Ge2TeI2 (R-3m)
functional: r2SCAN + SOC
valence spin splitting: 0.00 meV
valence spin splitting coefficient α: 0.00 eV Å
conduction split off energy: 0.27 eV
conduction spin splitting: 0.00 meV
conduction spin splitting coefficient α: 0.00 eV Å

Cs₂GeSe₄ (C2/m)
functional: r2SCAN + SOC
valence spin splitting: 0.00 meV
valence spin splitting coefficient α: 0.00 eV Å
conduction spin splitting: 0.00 meV
conduction spin splitting coefficient α: 0.00 eV Å

C3H11N11O3 (P-1)
functional: r2SCAN + SOC
valence spin splitting: 0.00 meV
valence spin splitting coefficient α: 0.00 eV Å
conduction spin splitting: 0.00 meV
conduction spin splitting coefficient α: 0.00 eV Å

In₇Cl₉ (Pa3̄)
functional: r2SCAN + SOC
valence spin splitting: 0.00 meV
valence spin splitting coefficient α: 0.00 eV Å
conduction spin splitting: 0.00 meV
conduction spin splitting coefficient α: 0.00 eV Å

Rb2ZrAt6 (Fm-3m)
functional: r2SCAN + SOC
valence spin splitting: 0.00 meV
valence spin splitting coefficient α: 0.00 eV Å
conduction spin splitting: 0.00 meV
conduction spin splitting coefficient α: 0.00 eV Å

C₁₀H₅ClF₂N₂OS (P1̄)
functional: r2SCAN + SOC
valence spin splitting: 0.00 meV
valence spin splitting coefficient α: 0.00 eV Å
conduction spin splitting: 0.00 meV
conduction spin splitting coefficient α: 0.00 eV Å

Ba₂AsBr (R3̄m)
functional: r2SCAN + SOC
valence spin splitting: 0.00 meV
valence spin splitting coefficient α: 0.00 eV Å
conduction spin splitting: 0.00 meV
conduction spin splitting coefficient α: 0.00 eV Å

Ta₂Ca₃Na₂O₉ (R32)
functional: r2SCAN + SOC
valence spin splitting: 0.00 meV
conduction spin splitting: 0.00 meV

C₆H₇NS (Pc)
functional: r2SCAN + SOC
valence spin splitting: 0.00 meV
conduction spin splitting: 0.00 meV

ZrAgNaTe₃ (P2₁/m)
functional: r2SCAN + SOC
valence spin splitting: 0.00 meV
valence spin splitting coefficient α: 0.00 eV Å
conduction spin splitting: 0.00 meV
conduction spin splitting coefficient α: 0.00 eV Å

LaSrAsO (Pmc2₁)
functional: r2SCAN + SOC
valence spin splitting: 0.00 meV
valence spin splitting coefficient α: 0.20 eV Å
conduction spin splitting: 0.00 meV
conduction spin splitting coefficient α: 0.18 eV Å

C₆H₁₅BrN₃NaO₃ (P31c)
functional: r2SCAN + SOC
valence spin splitting: 3 meV
conduction spin splitting: 0.00 meV

double perovskite tricalcium tellurate
functional: r2SCAN + SOC
valence spin splitting: 0.00 meV
valence spin splitting coefficient α: 0.00 eV Å
conduction spin splitting: 0.00 meV
conduction spin splitting coefficient α: 0.00 eV Å

PaScTe₄ (C2/m)
functional: r2SCAN + SOC
valence spin splitting: 0.00 meV
valence spin splitting coefficient α: 0.00 eV Å
conduction spin splitting: 0.00 meV
conduction spin splitting coefficient α: 0.00 eV Å

strontium tantalum oxynitride (SrTaO₂N) (Pc)
functional: r2SCAN + SOC
valence spin splitting: 0.00 meV
valence spin splitting coefficient α: 0.09 eV Å
conduction spin splitting: 7 meV
conduction spin splitting coefficient α: 0.23 eV Å

strontium dioxide (SrO₂) (P4₂/mnm)
functional: r2SCAN + SOC
valence spin splitting: 0.00 meV
valence spin splitting coefficient α: 0.00 eV Å
conduction spin splitting: 0.00 meV
conduction spin splitting coefficient α: 0.00 eV Å